Simulation summary

Within rMGGAC, KAlSi (P6<sub>3</sub>/mmc, No. 194) is found to have a m<sub>e</sub>* of 0.39 m_e. Within PBEsol, Na<sub>5</sub>H<sub>4</sub>Cl (Immm, No. 71) (remark: doubtful) is found to have a m<sub>e</sub>* of 0.54 m_e. Within LDA, Pb<sub>4</sub>MgS<sub>3</sub>Se<sub>2</sub> (I4mm, No. 107) is found to have a m<sub>e</sub>* of 0.18 m_e. Ga<sub>3</sub>Al<sub>2</sub>BAs<sub>6</sub> (P3m1, No. 156) was studied in MS2, where its m<sub>e</sub>* equals 0.12 m_e. Ba<sub>4</sub>Si<sub>2</sub>SeS<sub>7</sub> (P1, No. 1) was studied in r2SCAN, where its m<sub>e</sub>* equals 0.86 m_e. PbHgTeSe (Cm, No. 8) was studied in PBEsol, where its m<sub>e</sub>* equals 0.58 m_e. AuAlTe<sub>2</sub> (R-3m, No. 166) was studied in MS-PBEl, where its m<sub>e</sub>* equals 0.28 m_e. Within SOGGA, AlSiS<sub>3</sub> (P-31m, No. 162) (remark: doubtful) is found to have a m<sub>e</sub>* of 0.43 m_e. Within PBEsol, Ag<sub>3</sub>TaS<sub>2</sub>Te<sub>2</sub> (C2, No. 5) is found to have a m<sub>e</sub>* of 0.57 m_e. Within SOGGA11, LiSrBi (P6<sub>3</sub>/mmc, No. 194) is found to have a m<sub>e</sub>* of 0.13 m_e. NaLiTa2S4 (P-3m1) was studied in TPSS, where its m<sub>e</sub>* equals 0.51 m_e. Within PBEsol, Fr<sub>2</sub>CsHF<sub>2</sub> (C2/m, No. 12) is found to have a m<sub>e</sub>* of 0.39 m_e.